DFT results

At the HSE06 on r2SCAN geometries level, a Ga atom (bonded to 4 O; 3.43 Å from the defect) at an O vacancy (charge 0; the missing O was bonded to 3 Ga; nearest metals Ga at 1.5 Å, Ga at 1.6 Å, Ga at 2.3 Å, In at 3.1 Å and Ga at 3.4 Å) in amorphous In-Ga oxide (In:Ga = 1:5) (remark: such values missed their lab check; a learned potential made the glass) shows a NQCC C_Q for Ga-71 of 10.9 MHz.
According to LAK on r2SCAN geometries, a Ga atom (bonded to 4 O; 2.94 Å from the defect) at interstitial H (charge -1; as a hydroxyl; nearest metals Ga at 2.4 Å, Ga at 2.5 Å, Ga at 2.5 Å, Ga at 2.6 Å and Ga at 2.9 Å) in am-Ga2O3 (remark: such values missed their lab check; a learned potential made the glass; metals trap two of the electrons, and in HSE06 such forms are almost never as stable as charge +1) has a NQCC C_Q for Ga-71 of -15.0 MHz.
At the HSE06 on r2SCAN geometries level, a Ga atom (bonded to 4 O at 1.82 to 1.86 Å) in am-InGaZnO4 (melt-quench model no. 5, without defects) (remark: such values missed their lab check; a learned potential made the glass) shows a NQCC C_Q for Ga-71 of 11.0 MHz.
According to r2SCAN with semicore states, a Ga atom (bonded to 5 O at 1.88 to 2.09 Å) (the lower in coupling of 2 such) in In-Ga-O in the amorphous phase (In:Ga at. ratio 1:1) (melt-quench model no. 1, without defects) (remark: such values missed their lab check; a learned potential made the glass) has a NQCC C_Q for Ga-71 of -21.3 MHz.
According to LAK on r2SCAN geometries, a Ga atom (bonded to 4 O; 3.78 Å from the defect) (the higher in coupling of 2 such) at an O vacancy (charge 0; the missing O was bonded to 2 In and 1 Ga; nearest metals Ga at 1.4 Å, In at 1.8 Å, In at 2.3 Å, Zn at 2.7 Å and Zn at 3.4 Å) in amorphous In-Ga-Zn-O (In:Ga:Zn = 4:2:3) (remark: such values missed their lab check; a learned potential made the glass) has a NQCC C_Q for Ga-71 of 17.8 MHz.
According to HSE06 on r2SCAN geometries, a Ga atom (bonded to 4 O; 2.93 Å from the defect) at interstitial H (charge -1; as a hydroxyl; nearest metals In at 2.6 Å, In at 2.8 Å, Ga at 2.9 Å, Ga at 3.0 Å and Ga at 3.4 Å) in In-Ga-O in the amorphous phase (In:Ga at. ratio 1:2) (remark: such values missed their lab check; a learned potential made the glass; metals trap two of the electrons, and in HSE06 such forms are almost never as stable as charge +1) has a NQCC C_Q for Ga-71 of 16.0 MHz.
At the r²SCAN level, a Ga atom (bonded to 4 O at 1.81 to 1.89 Å) in amorphous In-Ga-Zn-O (In:Ga:Zn = 2:1:1) (melt-quench model no. 6, without defects) (remark: such values missed their lab check; a learned potential made the glass) shows a NQCC C_Q for Ga-71 of 20.7 MHz and an asymmetry parameter η of the electric field gradient tensor of 0.73.
At the LAK on r2SCAN geometries level, a Ga atom (neighbours O at 1.85, 1.86 and 1.92 Å; H at 1.57 Å; nearest metal In at 3.15 Å; 1.57 Å from the defect) at an O vacancy holding one H (charge +1; as H on metal; the missing O was bonded to 2 In and 1 Ga; nearest metals Ga at 1.8 Å, In at 2.6 Å, In at 2.6 Å, Ga at 2.9 Å and In at 3.6 Å) in In-Ga-O in the amorphous phase (In:Ga at. ratio 3:1) (remark: such values missed their lab check; a learned potential made the glass) shows a NQCC C_Q for Ga-71 of -19.4 MHz and an asymmetry parameter η of the electric field gradient tensor of 0.84.